{"compound": "C3N", "space_group": "Cmmm, no. 65", "method": "HSE06+D3(BJ)", "calculated largest energy gap near the Fermi level [eV]": 0.220, "calculated ε(lowest unoccupied) − ε(highest occupied) [eV]": 0.220}